Calculated properties

Crystal	Space group	Case	Method	Result
HgAs2O6	P-31m	temperature: 300	Boltzmann equation in PET-MAD, on a structure that the potential relaxed and DFT didn't	proportion of lattice thermal conductivity due to interband phonon tunnelling at room temperature (Boltzmann transport, machine-learned interatomic potential) 4.37 %; Γ_4ph/Γ_total of heat-carrying modes (300 K, BTE, ML potential) 4.5 %; phonon MFP at 50% of cumulative κL at room temperature from the Boltzmann transport equation with an MLIP 11.1 nm; κph(300 K) along a from Boltzmann transport with a machine-learned force field 10.52 W m⁻¹ K⁻¹; κL along b at room temperature (BTE, MLIP) 10.52 W m⁻¹ K⁻¹; κL along c at room temperature (MLIP-BTE) 3.50 W m⁻¹ K⁻¹
HgMo3Se6	P-6m2	-	r²SCAN+rVV10	bulk modulus B 47 GPa